Task: estimate the DFT-r2SCAN result for Ba6O8Th (space group Fm-3m) (remark: without LO-TO splitting).
Answer: highest phonon wavenumber at q = 0 (without LO–TO splitting) 530 cm^-1

Q: What does PBEsol, with the gap widened to HSE06's give for Cd3In2S6 (space group Cm) (carriers: holes)?
A: The ion-clamped dielectric constant (Eg increased to the HSE06 value) is 5.3 and the ε_static (Eg widened to the HSE06 value) is 8.9.

Q: What does DFT-r2SCAN give for CuGa7Sr2 (space group P4mm) (spin-orbit: if heavy)?
A: The r2SCAN square-wire resistivity ρ (w = 8 nm, T = 300 K, any SOC correction included) is 29.7 μΩ·cm.

Task: estimate the r²SCAN+rVV10 result for HgLi2Tl (110) (space group P4/mmm).
Answer: surface energy per unit area 0.64 J/m²

Q: What does DFT-r2SCAN give for AgCoTi4 (space group P4/mmm)?
A: The mass density is 6.29 g/cc, the energy relative to competing phases is 1 meV/atom, the cohesive energy (E_coh) is 4.55 eV/atom and the N(EF) is 0.58 per eV per atom.

Task: estimate the r²SCAN+rVV10 result for HfMoSi (112) (space group Pnma).
Answer: surface energy per unit area 2.73 J/m²

Task: estimate the DFT-r2SCAN result for AsCdGeP (space group I212121).
Answer: V/N 23.8 Å^3/atom

Q: What does phonons alone in r²SCAN, at 300 K give for C2TiV2 (space group R-3m) (spin-orbit: if heavy)?
A: The phonon-limited electrical resistivity at 300 K is 17.66 μΩ·cm and the electron mean free path λ at 300 K (r2SCAN, with any SOC correction) is 12.9 nm.

Q: What does r²SCANh give for Hg2MgSe3 (space group Cc)?
A: The V/N is 28.2 Å^3/atom.

Task: estimate the Boltzmann equation in r²SCAN result for As3Mg2PSi2 (space group C2).
Answer: relative coherence contribution to the lattice thermal conductivity at 300 K (BTE, r2SCAN) 0.32 %, κL,max/κL,min at 300 K (r2SCAN, BTE) 1.07, lowest principal lattice thermal conductivity at 300 K from the phonon Boltzmann equation with r2SCAN force constants 17.03 W/(m K), mean fractional phonon linewidth at T = 300 K from r²SCAN Boltzmann transport calculations 0.64 % and orientationally averaged κ_lat at 300 K from r2SCAN 17.66 W/(m K)

Q: What does r²SCAN+rVV10 give for the (0001) surface of Mg2Ga2Se5 (space group P-3m1)?
A: The VBM depth below vacuum is 5.30 eV.

Q: What does DFT-r2SCAN give for CoNbSi (101) (space group Pnma) (spin-paired calculation)?
A: The surface energy per unit area is 2.84 J/m².